With ωB97X-D3(BJ), we obtain for the gas-phase ligand exchange SiCl(CH3)3 + SiCl(CH3)3 → SiCl2(CH3)2 + Si(CH3)4 a change in entropy from reactants to products at 298 K and 1 bar of -10.4 J/(mol K) and a change in zero-point energy on reaction of -0.2 kJ/mol.

Calculations on the gas-phase reaction HfI4 + SiH3OH → Hf(OSiH3)I3 + HI (second reactant: a molecular model of a lone silanol, in its smallest model; surface modeled: silica) with ωB97X-D3(BJ) yield a change in entropy from reactants to products at 298 K and 1 bar of 7.4 J/(mol K).

Calculations on F + Ta(CH3)3Cl2 → HF + Ta(CH2)(CH3)2Cl2 (abstraction, gas phase) with ωB97X-D3(BJ) yield a change in entropy from reactants to products at 298 K and 1 bar of 31.8 J/(mol K) and a change in zero-point energy on reaction of -10.1 kJ/mol.

With ωB97X-D3(BJ), we obtain for the gas-phase protolysis SnCl3F + HF → SnCl2F2 + HCl a change in entropy from reactants to products at 298 K and 1 bar of 7.2 J/(mol K) and a change in zero-point energy on reaction of -4.5 kJ/mol.

Calculations on the gas-phase abstraction NbH3Cp2 + O → NbH2Cp2 + OH with ωB97X-D3(BJ) yield a change in entropy from reactants to products at 298 K and 1 bar of 31.7 J/(mol K) and a change in zero-point energy on reaction of -3.9 kJ/mol.

With ωB97X-D3(BJ), we obtain for the gas-phase oxidative addition TaHCp2 + N2H4 → TaH(NH2)2Cp2 a change in entropy from reactants to products at 298 K and 1 bar of -182.0 J/(mol K) and a change in zero-point energy on reaction of 7.0 kJ/mol.

Calculations on the gas-phase ligand exchange Pt(CH2CHCH2)2 + AlH3 → PtH(CH2CHCH2) + AlH2(CH2CHCH2) with ωB97X-D3(BJ) yield a change in entropy from reactants to products at 298 K and 1 bar of 55.3 J/(mol K) and a change in zero-point energy on reaction of 2.7 kJ/mol.

With ωB97X-D3(BJ), we obtain for the gas-phase abstraction step Al(CH3CH(CH3)O)(CH3)2 + O → Al(CH3C(CH3)O)(CH3)2 + OH a change in entropy from reactants to products at 298 K and 1 bar of 28.6 J/(mol K) and a change in zero-point energy on reaction of -14.6 kJ/mol.